1. reactant-side complex (gas-phase oxidative addition, IrCl(CO)3 + NH3 → IrH(NH2)Cl(CO)3), multiplicity: singlet: ωB97M-V//ωB97X-D3(BJ) (remark: not checked against measurements) ΔH(298 K) relative to separated reactants -19.8 kJ/mol
2. reactant complex for Al(CH3)3 + Si(OH)(CH3)(OSiH3)2 → Al(OSi(CH3)(OSiH3)2)(CH3)2 + CH4 in the gas phase, singlet; second reactant: a molecular model of a silanol beside a methyl; surface modeled: a low-k organosilicate: PBE0-D3(BJ)//ωB97X-D3(BJ) (remark: not checked against measurements) ΔH(298 K) relative to separated reactants -77.1 kJ/mol
3. reactant complex of the gas-phase abstraction Ni(dmap)2 + H → Ni(CH3N(CH2)CH2CH(CH3)O)(dmap) + H2, doublet; dmap: 1-dimethylamino-2-propoxide: r2SCAN-D4//ωB97X-D3(BJ) (remark: not checked against measurements) ΔH(298 K) relative to separated reactants -114.7 kJ/mol
4. intermediate of the gas-phase ligand exchange Al(N(CH3)2)3 + Al(CH3)3 → Al(N(CH3)2)2(CH3) + Al(N(CH3)2)(CH3)2, singlet, with both the reactant and the product bonds: r2SCAN-D4//ωB97X-D3(BJ) (remark: not checked against measurements) ΔH(298 K) relative to separated reactants -150.2 kJ/mol
5. the product complex of the gas-phase protolysis TiCl4 + N2H4 → Ti(NH2NH)Cl3 + HCl, singlet: ωB97M-V//ωB97X-D3(BJ) (remark: not checked against measurements) ΔH(298 K) relative to separated reactants -17.9 kJ/mol
6. product complex of the gas-phase reaction CoCp2 + Si(OH)(NH2)3 → Co(OSi(NH2)3)Cp + CpH, doublet; second reactant: a molecular model of a silanol on nitride; surface modeled: silicon nitride: ωB97M-V//ωB97X-D3(BJ) (remark: not checked against measurements) ΔH(298 K) relative to separated reactants 29.2 kJ/mol
7. reactant complex of the gas-phase abstraction Ru(cymene)(chd) + H → Ru(cyclo[C(CH(CH2)(CH3))CHCHC(CH3)CHCH])(chd) + H2, doublet; chd: 1,3-cyclohexadiene, cymene: p-cymene: ωB97M-V//ωB97X-D3(BJ) (remark: not checked against measurements) ΔH(298 K) relative to separated reactants -78.8 kJ/mol
8. reactant-side complex (gas-phase oxidative addition, RhCl(CO)2 + HI → RhHClI(CO)2), multiplicity: singlet: PW6B95-D3(BJ)//ωB97X-D3(BJ) (remark: not checked against measurements) ΔH(298 K) relative to separated reactants -74.6 kJ/mol
9. intermediate complex in the ligand exchange HfCl4 + AlI3 → HfCl3I + AlClI2 in the gas phase, singlet, with both the reactant and the product bonds: PW6B95-D3(BJ)//ωB97X-D3(BJ) (remark: not checked against measurements) ΔH(298 K) relative to separated reactants -75.7 kJ/mol
10. reactant complex of the gas-phase oxidative addition Ir(C2H4)Cp + NH3 → IrH(C2H4)(NH2)Cp, multiplicity: singlet: ωB97M-V//ωB97X-D3(BJ) (remark: not checked against measurements) ΔH(298 K) relative to separated reactants -123.0 kJ/mol
11. reactant complex of the gas-phase oxidative addition Ru(PhEt) + HI → RuH(PhEt)I, triplet; PhEt: ethylbenzene: PBE0-D3(BJ)//ωB97X-D3(BJ) (ωB97X-V for some structures) (remark: not checked against measurements) ΔH(298 K) relative to separated reactants -81.3 kJ/mol
12. prereactive complex in the gas-phase abstraction reaction of H atoms with RuOF4 forming RuOF3 and HF, spin doublet: ωB97M-V//ωB97X-D3(BJ) (remark: not checked against measurements) ΔH(298 K) relative to separated reactants 0.8 kJ/mol
13. the product complex of the gas-phase ligand exchange Zn(C2H5)2 + BH3 → ZnH(C2H5) + BH2CH2CH3, singlet: PW6B95-D3(BJ)//ωB97X-D3(BJ) (remark: not checked against measurements) ΔH(298 K) relative to separated reactants -159.6 kJ/mol
14. reactant complex of the gas-phase reaction HfCpCl3 + Si(OCH3)(OSiH3)3 → Hf(CH3O)Cl3 + Si(OSiH3)3(cyclo[CHCHCHCHCH]), singlet; second reactant: a molecular model of a methoxy group; surface modeled: silica: ωB97M-V//ωB97X-D3(BJ) (remark: not checked against measurements) ΔH(298 K) relative to separated reactants -37.2 kJ/mol
15. prereaction complex for the insertion AlH(CH3)2(g) + SiF2(g) → AlH(SiF2CH3)(CH3)(g), multiplicity: singlet: r2SCAN-D4//ωB97X-D3(BJ) (remark: not checked against measurements) ΔH(298 K) relative to separated reactants -109.7 kJ/mol
16. the reactant complex of the gas-phase ligand exchange ZrCl4 + Al(CH3)3 → Zr(CH3)Cl3 + Al(CH3)2Cl, singlet: PBE0-D3(BJ)//ωB97X-D3(BJ) (remark: not checked against measurements) ΔH(298 K) relative to separated reactants -74.1 kJ/mol